Computed values

According to DFT-r2SCAN, Zn₂Ga₂Bi (I4/mmm) has a Re εr at 633 nm wavelength of -44 and an ε2 at 633 nm of 37.